Simulation summary

compound; symmetry; system; functional; result
Cs₂MgSnTe₄; I4̄2m; (100)-oriented surface, thickness t = 13.6 Å; HSE06; ionisation energy 5.83 eV
cadmium pyroarsenate (Cd₂As₂O₇); P1̄; -; HSE06; computed band gap E_g 3.60 eV